| Formula | Space group | Case | Method | Remark | Result |
|---|---|---|---|---|---|
| Ga2AlCu3Te6 | P31m | - | r2SCAN | - | density 5.632 g/cm³; mean distance to the nearest neighbour 2.568 Å; lattice constant a 7.384 Å; lattice constant c 7.011 Å; mean distance from Ga to its 4 nearest neighbours 2.697 Å; mean distance from Al to its 4 nearest neighbours 2.671 Å |
| NaAg2AsO4 | I-42m | Si substituting for As, 1 in 4 | DD-r2SCANH | doubtful: a hybrid seldom loses a moment, so this one has probably kept a false state from its start | calculated widest gap near the Fermi level 2.347 eV; calculated gap between filled and empty levels 0.000 eV; net spin moment of the cell 0.000 μB; largest spin moment on one atom 0.000 μB |
| CaCsSbBr6 (11-20) | P312 | 11.0 Å thick | r2SCAN | - | ionization potential 6.69 eV |
| Na6CdGe2 | C2/m | (010) surface, 5.2 Å film | r2SCAN | - | work function 2.30 eV |
| Mn2CaNAs | Cmcm | neutral Ca self-interstitial (Ca_i), supercell of 30 atoms | r2SCAN+rVV10 | - | calculated widest gap near the Fermi level 0.446 eV; calculated gap between filled and empty levels 0.000 eV |
| cobalt monogermanide (CoGe) | R-3m | - | LDA | - | magnetic moment 0.31 μB/atom |
| Ti2Ba3O6 (101) | I4/mmm | 3.9 Å thick | r2SCAN | - | density of states within about 0.2 eV of the Fermi level 0.919 states/eV per atom |
| B2 IrAl | Pm-3m | W substituting for Ir, 1 in 16 | r2SCAN+rVV10 | doubtful: a missing or small moment may come from starting with too little spin, or none | density of states within about 0.4 eV of the Fermi level 0.236 states/eV per atom |
| NiCr4 (010) | Fmmm | 7.7 Å thick | LDA | doubtful: it includes the strain energy of another functional's geometry | surface energy 3.51 J/m2 |
| Ti2TaNi2Al5 | P4/mbm | (101) surface, 7.1 Å film | HSE06 | doubtful: it includes the strain energy of another functional's geometry | surface energy 2.30 J/m2 |
| GaCoMn2 | F-43m | Ti substitutional on Co (TiCo), 25% Ti substitution | PBEsol | doubtful | density of states within about 0.4 eV of the Fermi level 0.865 states/eV per atom; spin polarisation near the Fermi level 23.32 %; net spin moment of the cell 5.507 μB; largest spin moment on one atom 2.224 μB |
| IrAsTe | P21/c | - | PET-OMAD-S (machine-learned potential) | - | formation energy -0.39 eV/atom |
| Al3Ag8 (001) | C2/m | 10.1 Å thick | MS1 | - | density of states within about 0.2 eV of the Fermi level 0.286 states/eV per atom |
| discandium carbide (Sc2C) | P-3m1 | - | LDA | - | density of states within about 0.2 eV of the Fermi level 0.957 states/eV per atom; mean Fermi velocity 2.059 10⁵ m/s |
| HfY2N3 (110) | I4/mmm | 9.5 Å thick | r2SCAN+SOC | doubtful | work function 1.61 eV |
| Mg2ZnN2 | I4/mmm | (110) surface, 13.3 Å film | HSE06 | - | calculated band gap 1.80 eV |
| B2 RuV (110) | Pm-3m | 10.5 Å thick | r2SCAN | - | surface energy 2.44 J/m2 |
| AlZr3O | Cmcm | neutral H interstitial (H_i), supercell of 30 atoms | HSE06 | - | density of states within about 0.4 eV of the Fermi level 0.418 states/eV per atom |
| ordered Cd0.5Hg0.5Se | Cm | - | Stillinger-Weber (force field) | - | volume 27.9 Å³/atom |
| Pb4SeTe3 | Cmmm | neutral Pb-on-Te antisite (site 2 of 2), 32-atom cell, from the pure elements | r2SCAN | - | formation energy 2.38 eV |
| GaZn3Ag12 | P4/mmm | neutral vacant Ag site (VAg) (site 3 of 5), supercell of 32 atoms | HSE06 | - | density of states within about 0.4 eV of the Fermi level 0.239 states/eV per atom |
| CuSrSb (11-20) | P63/mmc | 4.5 Å thick | r2SCAN | - | mean distance to the nearest neighbour 2.679 Å; distance between the film's outermost nuclei 2.501 Å; shortest distance between two atoms 2.498 Å |
| CuZrSi2 (100) | P4/nmm | 7.4 Å thick | r2SCAN | doubtful: it includes the strain energy of another functional's geometry | surface energy 2.00 J/m2 |
| MoNb2TaS8 | P1 | Fe substitutional on Nb (FeNb) (site 2 of 2), 1 out of 4 | HSE06 | doubtful: the cells may be in different spin or electronic states, so their differences needn't come from the stated change | density of states within about 0.4 eV of the Fermi level 0.207 states/eV per atom |
| MoNbTaP3 | Amm2 | - | OFR2 | - | density of states within about 0.2 eV of the Fermi level 0.311 states/eV per atom |
| MnFePt6Ni | Fmm2 | - | MACE-MPA-0 (machine-learned potential) | - | formation energy -0.24 eV/atom |
| AlPtCoMn (110) | F-43m | 8.4 Å thick | r2SCAN | - | magnetic moment 1.37 μB/atom |
| BaCs2I4 (001) | C2/m | 9.3 Å thick | r2SCAN | - | surface energy 0.11 J/m2 |
| RhRuTi2 | Fm-3m | neutral H interstitial (H_i), 32-atom supercell, elemental reference states | MS1 | doubtful: it includes the strain energy of another functional's geometry | formation energy 0.33 eV |
| MnW2Ti (110) | F-43m | 6.5 Å thick | PBEsol | - | work function 4.78 eV |
| hexagonal perovskite Nb4Ba5O15 | - | In substitutional on Nb (InNb) (3-fold site), 1 out of 4 | LDA | - | net spin moment of the cell 2 μB; largest spin moment on one atom 0.384 μB |
| WTi3O8 | Pmm2 | neutral O vacancy (site 1 of 6), 24-atom cell, from the pure elements | r2SCAN+rVV10 | doubtful: it includes the strain energy of another functional's geometry | formation energy 3.65 eV |